DFT results

HfCl(NH₂)⁺ + Cl + 2e⁻ channel in electron ionization of gaseous HfCl₂(NH₂)
functional: CCSD(T)//ωB97X-D3(BJ)
remark: not checked against measurements
thermodynamic threshold (T = 0 K): 12.14 eV

the gas-phase dissociative electron attachment e⁻ + TiO(OH) → Ti(OH)⁻ + O
functional: CCSD(T)//ωB97X-D3(BJ)
remark: not checked against measurements; some of this molecule's thresholds have a large triples correction
thermodynamic threshold (T = 0 K): 6.23 eV

the gas-phase dissociative ionization e⁻ + StBu → tBu⁺ + S + 2 e⁻, parent molecule: tert-butanethiyl radical
functional: ωB97M-V//ωB97X-D3(BJ)
remark: not checked against measurements
thermodynamic threshold (T = 0 K): 9.60 eV

TaF₅⁻ + H₂O channel of dissociative attachment to TaF₅(OH₂) in the gas phase
functional: B2GP-PLYP-D3(BJ)//ωB97X-D3(BJ)
remark: not checked against measurements
thermodynamic threshold (T = 0 K): -0.18 eV

the gas-phase dissociative electron attachment e⁻ + Ni(OH)(Me-amd) → Ni(Me-amd) + OH⁻, Me-amd: N,N'-dimethylacetamidinato
functional: PBE0-D3(BJ)//ωB97X-D3(BJ)
remark: not checked against measurements
thermodynamic threshold (T = 0 K): 2.30 eV

electron-induced cleavage of a free AlH(OH) molecule into neutral AlH, the OH⁺ fragment ion and 2 outgoing electrons
functional: B2GP-PLYP-D3(BJ)//ωB97X-D3(BJ)
remark: not checked against measurements
thermodynamic threshold (T = 0 K): 16.99 eV

dissociative electron capture by CBr yielding C⁻ + Br in the gas phase
functional: PBE0-D3(BJ)//ωB97X-D3(BJ)
remark: not checked against measurements
thermodynamic threshold (T = 0 K): 2.16 eV

gas-phase dissociative electron attachment e⁻ + GaMe2(NHtBu) → GaMe(NHtBu) + CH3⁻
functional: PBE0-D3(BJ)//ωB97X-D3(BJ)
remark: not checked against measurements
thermodynamic threshold (T = 0 K): 3.21 eV

gas-phase ion-pair formation e⁻ + TaF5(PMe3) → TaF5⁻ + PMe3⁺ + e⁻
functional: B2GP-PLYP-D3(BJ)//ωB97X-D3(BJ)
remark: not checked against measurements
thermodynamic threshold (T = 0 K): 7.97 eV

gas-phase dissociative ionization e⁻ + HfMe(NMe2)2 → Hf(NMe2)2⁺ + CH3 + 2 e⁻
functional: r²SCAN-D4//ωB97X-D3(BJ)
remark: not checked against measurements
thermodynamic threshold (T = 0 K): 8.62 eV

gas-phase ion-pair formation e⁻ + C5F12 → n-C3F7⁻ + C2F5⁺ + e⁻, parent molecule: perfluoropentane
functional: ωB97M-V//ωB97X-D3(BJ)
remark: not checked against measurements
thermodynamic threshold (T = 0 K): 10.81 eV

the gas-phase dissociative ionization e⁻ + AlFCl → AlF⁺ + Cl + 2 e⁻
functional: PBE0-D3(BJ)//ωB97X-D3(BJ)
remark: not checked against measurements
thermodynamic threshold (T = 0 K): 12.59 eV

gas-phase dissociative electron attachment e⁻ + GeHMeCl2 → GeHMeCl⁻ + Cl
functional: PBE0-D3(BJ)//ωB97X-D3(BJ)
remark: not checked against measurements
thermodynamic threshold (T = 0 K): 2.11 eV

gas-phase dissociative ionization e⁻ + TeMe(NCO) → Te(NCO)⁺ + CH3 + 2 e⁻
functional: r²SCAN-D4//ωB97X-D3(BJ)
remark: not checked against measurements
thermodynamic threshold (T = 0 K): 10.67 eV

the gas-phase ion-pair formation e⁻ + 4-MeOC6H4NH2 → C6H6NO⁺ (SMILES Nc1ccc([O])cc1) + CH3⁻ + e⁻, parent molecule: 4-methoxyaniline
functional: ωB97M-V//ωB97X-D3(BJ)
remark: not checked against measurements
thermodynamic threshold (T = 0 K): 9.41 eV

MoCl(CO)⁻ + CO channel of dissociative attachment to MoCl(CO)₂ in the gas phase
functional: CCSD(T)//ωB97X-D3(BJ)
remark: not checked against measurements; a ground state's spin is unsure
thermodynamic threshold (T = 0 K): -0.25 eV

gas-phase ion-pair formation e⁻ + Rh(acac)(cod) → Rh(acac)⁻ + cod⁺ + e⁻, acac: acetylacetonato, cod: 1,5-cyclooctadiene
functional: ωB97M-V//ωB97X-D3(BJ)
remark: not checked against measurements; the double hybrid and the other functionals disagree; a ground state's spin is unsure; spin-contaminated
thermodynamic threshold (T = 0 K): 11.57 eV

dissociative attachment of a free electron to RuH₂ (gas phase, products RuH⁻ and H)
functional: B2GP-PLYP-D3(BJ)//ωB97X-D3(BJ)
remark: not checked against measurements
thermodynamic threshold (T = 0 K): 2.01 eV

gas-phase dissociative electron attachment e⁻ + HfCpBr → HfCp⁻ + Br
functional: CCSD(T)//ωB97X-D3(BJ)
remark: not checked against measurements; a ground state's spin is unsure; spin-contaminated
thermodynamic threshold (T = 0 K): 4.26 eV

gas-phase dissociative electron attachment e⁻ + SnH2(OMe)2 → SnH2(OMe) + OCH3⁻
functional: PBE0-D3(BJ)//ωB97X-D3(BJ)
remark: not checked against measurements
thermodynamic threshold (T = 0 K): 1.75 eV

the gas-phase dissociative ionization e⁻ + SiH2(NMe3) → SiH(NMe3) + H⁺ + 2 e⁻
functional: r²SCAN-D4//ωB97X-D3(BJ)
remark: not checked against measurements
thermodynamic threshold (T = 0 K): 16.78 eV

gas-phase dissociative electron attachment e⁻ + c-C2H4O → C2H3O⁻ (SMILES [CH]1CO1) + H, parent molecule: ethylene oxide
functional: CCSD(T)//ωB97X-D3(BJ)
remark: not checked against measurements
thermodynamic threshold (T = 0 K): 3.91 eV

ionizing collision of an electron with a free WH₂F molecule producing WH₂ + F⁺ + 2e
functional: CCSD(T)//ωB97X-D3(BJ)
remark: not checked against measurements
thermodynamic threshold (T = 0 K): 23.11 eV

ionizing collision of an electron with a free PH₂F molecule producing PH₂ + F⁺ + 2e
functional: CCSD(T)//ωB97X-D3(BJ)
remark: not checked against measurements
thermodynamic threshold (T = 0 K): 22.03 eV